Computed values

- Tl3YAc2Se6 (C2/m, #12): r2SCAN+rVV10 average Bader volume per Tl atom 32.4 Å³, average Bader volume per Y atom 15.7 Å³, average Bader volume per Ac atom 25.8 Å³, average Bader volume per Se atom 36.7 Å³
- YSc (Cm, #8): DFT-r2SCAN average Bader volume per Y atom 29.2 Å³, average Bader volume per Sc atom 25.7 Å³
- Cs2Pa2Se5 (Cmce, #64): r2SCAN+rVV10 average Bader volume per Cs atom 37.5 Å³, average Bader volume per Pa atom 20.7 Å³, average Bader volume per Se atom 32.4 Å³
- NiPtBi6 (C2/m): r2SCAN+rVV10 average Bader volume per Ni atom 14.9 Å³, average Bader volume per Pt atom 24.6 Å³, average Bader volume per Bi atom 31.1 Å³
- Co5Ni7 (Cmmm): DFT-r2SCAN average Bader volume per Co atom 10.4 Å³, average Bader volume per Ni atom 10.7 Å³
- C4H4F3LiO6S (P21/c, #14): r2SCAN+rVV10 average Bader volume per Li atom 3.1 Å³, average Bader volume per H atom 6.0 Å³, average Bader volume per C atom 5.6 Å³, average Bader volume per O atom 16.5 Å³, average Bader volume per S atom 4.8 Å³, average Bader volume per F atom 14.7 Å³
- FeNi7Rh2 (P-1, #2): DFT-r2SCAN average Bader volume per Fe atom 10.2 Å³, average Bader volume per Ni atom 10.8 Å³, average Bader volume per Rh atom 14.5 Å³
- YFeGa (C2/m, #12): DFT-r2SCAN average Bader volume per Y atom 17.0 Å³, average Bader volume per Fe atom 18.1 Å³, average Bader volume per Ga atom 23.1 Å³
- Pd8Ga2P (P4/mmm, #123): DFT-r2SCAN average Bader volume per Pd atom 15.7 Å³, average Bader volume per Ga atom 12.1 Å³, average Bader volume per P atom 12.2 Å³
- TiTaRhPt (I-4m2, #119): DFT-r2SCAN average Bader volume per Ti atom 9.5 Å³, average Bader volume per Ta atom 13.8 Å³, average Bader volume per Rh atom 18.0 Å³, average Bader volume per Pt atom 20.7 Å³
- K2H2P2O6·H2O (P21/c): DFT-r2SCAN average Bader volume per K atom 20.4 Å³, average Bader volume per H atom 1.6 Å³, average Bader volume per P atom 5.7 Å³, average Bader volume per O atom 18.9 Å³
- ScPt5 (Cmmm, #65): DFT-r2SCAN average Bader volume per Sc atom 8.9 Å³, average Bader volume per Pt atom 17.0 Å³
- YTi6Sn4 (R-3m, #166): DFT-r2SCAN average Bader volume per Y atom 16.6 Å³, average Bader volume per Ti atom 14.0 Å³, average Bader volume per Sn atom 30.5 Å³
- Ti2Rh3Pd3 (Pmmm, #47): DFT-r2SCAN average Bader volume per Ti atom 9.2 Å³, average Bader volume per Rh atom 16.2 Å³, average Bader volume per Pd atom 15.9 Å³
- Ti4NbN2 (R-3m): DFT-r2SCAN average Bader volume per Ti atom 11.7 Å³, average Bader volume per Nb atom 23.7 Å³, average Bader volume per N atom 11.2 Å³
- Rb2Ce2PaSe6 (C2/m): r2SCAN+rVV10 average Bader volume per Rb atom 29.8 Å³, average Bader volume per Ce atom 21.6 Å³, average Bader volume per Pa atom 21.6 Å³, average Bader volume per Se atom 40.6 Å³